Computed values

RuCu (space group P4/mmm) by PBE -> formation energy 0.38 eV per atom